Within r²SCAN, an O atom (bonded to 4 In; to 3 In without the defect; 3.58 Å from the defect) at an O vacancy (charge +2; the missing O was bonded to 2 In, 1 Ga and 1 Zn; nearest metals Ga at 2.0 Å, In at 2.1 Å, Zn at 2.2 Å, In at 2.2 Å and In at 3.4 Å) in non-crystalline In–Ga–Zn oxide with [In]:[Ga]:[Zn] = 3:2:1 (remark: such values missed their lab check; a learned potential made the glass) is found to have a C_Q (e²qQ/h) of ¹⁷O of 2.04 MHz and a quadrupole asymmetry parameter η of 0.78.